First-principles data

1. CsRb₂BiF₆ in R3, neutral F vacancy (site 1 of 2), 40-atom supercell: DFT (LDA) net spin moment of the cell 1 μB, largest spin moment on one atom 0.833 μB
2. ZrTiTa₂Si₈ in Pmm2, Nb-for-Ta substitution (site 2 of 2), substitution level 1/8: hybrid DFT (HSE06) (remark: doubtful: it includes the strain energy of another functional's geometry) substitution energy -0.4 eV
3. YIr₂B₂ in Fddd: hybrid DFT (HSE06) density of states within about 0.2 eV of the Fermi level 0.331 states/eV per atom
4. TaRh₂Ga in P4/mmm: DFT (PBEsol) density of states within about 0.4 eV of the Fermi level 0.471 states/eV per atom
5. HfTiB₄ in I4̄m2, Ag-for-Ti substitution, substitution level 1/9: hybrid DFT (HSE06) (remark: doubtful: it includes the strain energy of another functional's geometry) substitution energy 7.6 eV
6. WNi₃Zn₂(1 1 0) in P4/mmm, 7.5-Å-thick slab: vdW-DF-cx (remark: doubtful: it includes the strain energy of another functional's geometry) surface energy 2.5 J/m²
7. Ca₂AlSi(0 1 0) in Amm2, 19.9-Å-thick slab: SG4 theoretical band gap 0.0 eV
8. Au₅Ag₂ in P1̄, neutral Au vacancy (next to 3 Ag and 9 Au), 28-atom supercell, Ag-rich conditions: GAM (remark: doubtful: it includes the strain energy of another functional's geometry) defect formation energy 0.4 eV
9. RuIr₃Co₃ in P6₃/m, neutral Co vacancy, 28-atom supercell: hybrid DFT (HSE06) density of states within about 0.4 eV of the Fermi level 0.477 states/eV per atom, spin polarisation near the Fermi level 7.63 %, net spin moment of the cell 35 μB, largest spin moment on one atom 2.298 μB
10. Sc₃Au₂Ga₄ in C2/m: r2SCAN+SOC theoretical band gap 0.0 eV
11. Sc2Mn2CoAl in C2/m: mBEEF net moment 0.8 μB per atom
12. BaAu3TlIn2 in Pm: DFT (r2SCAN) mean distance from In to its 7 nearest neighbours 2.986 Å, mean distance from Tl to its 7 nearest neighbours 3.061 Å
13. MgCd₃HgO₅ in Cm: vdW-DF-C09 (remark: doubtful: it includes the strain energy of another functional's geometry) energy of formation -1.6 eV per atom
14. BaSr2Ag6 in P6/mmm, (10-10) surface, 14.2 Å film: DFT (r2SCAN) surface energy 0.7 J/m²
15. KSrBr₃(1 1 0) in Cmcm, 12.6-Å-thick slab: HISS+SOC theoretical band gap 5.4 eV
16. SrNi3Al2 in P6/mmm: DFT (r2SCAN) lattice constant a 5.399 Å, lattice constant c 3.745 Å
17. PbGe₄O₉ in P6̄c2: MACE-MPA-0 (machine-learned potential) energy of formation -1.7 eV per atom
18. Ba₃SeF₃ in R3̄, As-for-Se substitution, substitution level 1/4: CAM-B3LYP theoretical gap between filled and empty levels 2.501 eV, net spin moment of the cell 1 μB, largest spin moment on one atom 0.014 μB
19. Pt₅Se₆Te₄ in P1̄, As-for-Se substitution (site 2 of 3), substitution level 1/12: DFT (LDA) density of states within about 0.4 eV of the Fermi level 0.346 states/eV per atom
20. RbCuF3 in I4/mcm, (100) surface, 8.8 Å film: HISS theoretical band gap 0.0 eV
21. Fe₆Al₂GaB₆ in C2/m: MACE-MPA-0 (machine-learned potential) bulk modulus 207 GPa
22. Y₂ZnAl₃ in Fmmm, neutral Zn vacancy, 36-atom supercell: DFT (r2SCAN) mean outward shift of the defect site's first shell of neighbours -0.052 Å, largest shift of a host atom 0.156 Å
23. CuGa₄AlO₈ in F4̄3m, neutral Al on the Ga site, 28-atom supercell: DFT (LDA) density of states within about 0.4 eV of the Fermi level 0.474 states/eV per atom
24. Si₇Ge₂Sn₅ in Cm: DFT (r2SCAN) lattice constant a 7.207 Å, lattice constant b 4.161 Å, lattice constant c 23.93 Å